(10-14)-oriented rhombohedral Hf2CN surface in R-3m; RPBE; RPBE adsorption energy of O: 0.17 eV
LaIr4In6 in I-42m, (110) surface; RPBE; RPBE adsorption energy of O: -0.29 eV; RPBE adsorption energy of N: -0.29 eV; difference in energy of adsorption (N minus O) at the GGA-RPBE level: -0.001 eV
BaAl2Si2 in I4/mmm, (001) surface; RPBE; RPBE adsorption energy of O: -0.985 eV
(041)-oriented orthorhombic Fe2CoPt5 surface in Pbam; RPBE; RPBE adsorption energy of O: 0.41 eV; ΔE_CO* (RPBE): -1.30 eV; RPBE adsorption energy of O relative to that of CO: 1.70 eV
(0001)-oriented hexagonal CoIr surface in P-6m2, slab: large; RPBE; RPBE adsorption energy of O: -0.27 eV; ΔE_CO* (RPBE): -1.65 eV; RPBE adsorption energy of O relative to that of CO: 1.378 eV
(110)-oriented CsCl-type IrAl surface, slab: large; RPBE; RPBE adsorption energy of O: 0.04 eV
(10-12)-oriented trigonal HfNb2C3 surface in P-3m1; RPBE; RPBE adsorption energy of O: 0.198 eV
(110)-oriented tetragonal Fe8Zn surface in I4/mmm; RPBE; RPBE adsorption energy of O: -0.678 eV
orthorhombic Rh6CuGa5 in Cmmm; RPBE; RPBE adsorption energy of O: 0.993 eV; ΔE_OOH* (RPBE): 3.74 eV; RPBE adsorption energy of O relative to that of OOH: -2.75 eV
(01-12)-oriented trigonal Mn2Co3Si surface in P-3m1, slab: large; RPBE; RPBE adsorption energy of O: -0.927 eV
umangite (Cu3Se2), (001) surface plane; RPBE; RPBE adsorption energy of O: 2.28 eV
(10-10)-oriented hexagonal AcTiGe3 surface in P6_3/mmc; RPBE; RPBE adsorption energy of O: -0.694 eV
C40 TaSi2 in P6_422; RPBE; RPBE adsorption energy of O: -1.63 eV; ΔE_CO* (RPBE): -1.46 eV; RPBE adsorption energy of O relative to that of CO: -0.17 eV
Zr2BeAs in P21/m; RPBE (remark: −2.86 eV and −2.84 eV on other faces); RPBE adsorption energy of O: -3.399 eV
Fe3Se4 in C2/m, (20-1) surface; RPBE; RPBE adsorption energy of O: 2.46 eV; RPBE adsorption energy of C: 3.58 eV; difference in energy of adsorption (C minus O) at the GGA-RPBE level: 1.12 eV
NbGaSi in Cmcm; RPBE (remark: −0.94 eV and −0.93 eV on other faces); RPBE adsorption energy of O: -0.15 eV